{"compound": "amorphous InGaZnO_x (In/Ga/Zn molar ratio 2/1/3)", "system": "nearest metal to an H on metal at an O vacancy holding one H (charge +1)", "method": "LAK ΔSCF on r²SCAN geometries", "remark": "not checked against measurements; a learned potential made the glass; some sites include a lasting rearrangement of the glass", "1σ spread of the In 3d core-level binding-energy shift over 7 sites where that atom is In [eV]": 0.26, "1σ spread of the Zn 2p core-level binding-energy shift over 10 sites where that atom is Zn [eV]": 0.26}